Computed values

Calculations on the (110) surface of HfSiO4 in I41/amd (4.7 Å film) with PBE yield a surface energy of 1.19 J/m².
Calculations on the (001) surface of rock-salt LaTe in Fm-3m (6.4 Å film) with PBEsol yield a surface energy of 0.42 J/m².
In experiments on SiO2 (quartz, P3121), the mean surface energy is 0.78 J/m² (powder). With LDA, we obtain for the (0001) surface of quartz (silica) in P3_221, No. 154 (7.4 Å film) (remark: doubtful: it includes the strain energy of another functional's geometry) a surface energy of 2.47 J/m².
With PBE, we obtain for a Li2MgSnGe2(11-20) slab in R3m, No. 160 (4.5 Å film) a surface energy of 0.51 J/m².